{"compound": "Mo3WN2", "space_group": "Pmm2", "method": "LAK", "DOS within ~0.4 eV of EF [states/eV per atom]": 0.372}
{"compound": "Sc4Zr2In2ON", "space_group": "I4/mmm", "method": "MS-PBEl", "DOS within ~0.4 eV of EF [states/eV per atom]": 0.668}
{"compound": "Ga3AlN3As", "space_group": "Pm, no. 6", "method": "GGA-PBEsol", "DOS within ~0.4 eV of EF [states/eV per atom]": 0.060}
{"compound": "hcp elemental iron", "method": "HISS", "DOS within ~0.4 eV of EF [states/eV per atom]": 0.779}
{"compound": "CrPt2Ni", "space_group": "P4/mmm, no. 123", "method": "HSE03", "DOS within ~0.4 eV of EF [states/eV per atom]": 0.546, "near-EF spin polarization [%]": 5.83, "maximum spin magnetic moment on a single atom [Bohr magnetons]": 3.428}
{"compound": "Ta2AlW6Ti3", "space_group": "Imm2, no. 44", "method": "HSEsol", "DOS within ~0.4 eV of EF [states/eV per atom]": 0.684, "alloy formation enthalpy from the Imm2 parent compounds TaW2Ti and AlW2Ti [meV atom⁻¹]": 30.64}
{"compound": "Nb2WAl", "space_group": "P4/mmm, no. 123", "method": "SCAN", "DOS within ~0.4 eV of EF [states/eV per atom]": 0.677}
{"compound": "NbPd", "space_group": "P4/mmm, no. 123", "method": "vdW-DF-cx", "DOS within ~0.4 eV of EF [states/eV per atom]": 0.774}
{"compound": "VTaNbC3", "space_group": "P-3m1", "system": "on the lattice of TiTaNbC3", "method": "DFT-LDA", "DOS within ~0.4 eV of EF [states/eV per atom]": 0.425}
{"compound": "fcc platinum", "method": "HSEsol+SOC", "DOS within ~0.4 eV of EF [states/eV per atom]": 1.117}
{"compound": "Si6C4SnGe", "space_group": "Cm", "method": "HSE", "DOS within ~0.4 eV of EF [states/eV per atom]": 0.070, "alloy formation enthalpy from the P3m1 parent compounds Si3C2Sn and Si3C2Ge [meV atom⁻¹]": 2.389}
{"compound": "W2Ti4C5Si", "space_group": "P3m1, no. 156", "system": "using the W2Mo4C5Si cell parameters", "method": "OFR2", "DOS within ~0.4 eV of EF [states/eV per atom]": 0.526}
{"compound": "Sr8RuIr3", "space_group": "Pm-3m, no. 221", "system": "+2% axial strain along [111] at fixed cross-section", "method": "GGA-PBEsol", "remark": "doubtful: the average over energy may be far from the value at the Fermi level itself, and can even change the other way", "DOS within ~0.4 eV of EF [states/eV per atom]": 0.744}
{"compound": "Zr4ZnAg3In4", "space_group": "Imm2, no. 44", "method": "r²SCAN", "DOS within ~0.4 eV of EF [states/eV per atom]": 0.608, "maximum zone-centre phonon frequency ω_max of the modelled cell [1/cm]": 204.2, "alloy formation enthalpy from the P63/mmc parent compounds ZrAgIn and ZrZnIn [meV atom⁻¹]": 4.103}
{"compound": "Zr6Cr3Ir2Pd", "space_group": "Cmmm, no. 65", "method": "r2SCAN+rVV10", "DOS within ~0.4 eV of EF [states/eV per atom]": 0.655, "near-EF spin polarization [%]": -41.35, "maximum spin magnetic moment on a single atom [Bohr magnetons]": 2.255}
{"compound": "Ni2PtAg3Bi6", "space_group": "R-3, no. 148", "method": "WC", "DOS within ~0.4 eV of EF [states/eV per atom]": 0.408}
{"compound": "MoWPt8", "space_group": "P4/m", "method": "HSE03", "DOS within ~0.4 eV of EF [states/eV per atom]": 0.687, "maximum zone-centre phonon frequency ω_max of the modelled cell [1/cm]": 190.6, "alloy formation enthalpy from the I4/m parent compounds MoPt4 and WPt4 [meV atom⁻¹]": 0.075}
{"compound": "Zr6CN5", "space_group": "P-31m", "method": "DFT-LDA", "DOS within ~0.4 eV of EF [states/eV per atom]": 0.271}
{"compound": "Sn2PbSi", "space_group": "I-42d, no. 122", "method": "r2SCAN+SOC", "DOS within ~0.4 eV of EF [states/eV per atom]": 0.086}
{"compound": "Hf2ZrGa3Al6", "space_group": "Fmmm, no. 69", "system": "biaxially strained by +1.6% in the (001) plane", "method": "GGA-PBEsol", "DOS within ~0.4 eV of EF [states/eV per atom]": 0.313, "strain energy per atom [meV atom⁻¹]": 7.763, "mean in-plane stress σ∥ (positive = tensile) [GPa]": 4.374}
{"compound": "BaSrPd2Ag", "space_group": "C2", "method": "AM05", "DOS within ~0.4 eV of EF [states/eV per atom]": 0.398, "alloy formation enthalpy from the Immm parent compounds Sr2Pd2Ag and Ba2Pd2Ag [meV atom⁻¹]": 5.351}
{"compound": "In5GaS8", "space_group": "I-4", "system": "at 4 GPa", "method": "r2SCAN+SOC", "DOS within ~0.4 eV of EF [states/eV per atom]": 0.215}
{"compound": "Fe4RuIrAl6", "space_group": "I4/mmm", "method": "rev-vdW-DF2", "DOS within ~0.4 eV of EF [states/eV per atom]": 0.888, "near-EF spin polarization [%]": -47.49, "maximum spin magnetic moment on a single atom [Bohr magnetons]": 0.759}
{"compound": "Pt2AlGe", "space_group": "Pmc21, no. 26", "method": "DFT-LDA", "DOS within ~0.4 eV of EF [states/eV per atom]": 0.253}